First-principles data

* TiCl4 adsorbed on bare Ni(100), coverage 1.04 per nm², intact: rev-vdW-DF2 shortest bond from adsorbate Ti to surface Ni 2.06 Å